{"formula": "ZrSi₂", "sg": "Cmcm, orthorhombic", "case": "(001) slab, d_slab = 7.4 Å", "xc": "DFT-LDA", "electronic DOS in a window of about ±0.2 eV centered on the Fermi energy [states/eV per atom]": 0.406}
{"formula": "Cd5S4Se", "sg": "R3m", "xc": "DFT (PBEsol)", "heat of formation [eV per atom]": -0.62}